Computed values

Compound	Case	Method	Shortest distance from the molecule's Ru to an inhibitor's H [Å]	Height of the precursor's Ru above the undisturbed layer's top heavy atom [Å]	Net Bader charge of the adsorbed molecule [e]
clean TiN(100)	bis(ethylcyclopentadienyl)ruthenium adsorbed on a full inhibitor layer of acetic acid (bound by AcOH → C2H3O2* + ½ H2; 5.6 per nm²), 1.78 nm² of surface per supercell	r²SCAN+rVV10	3.04	2.8	0.03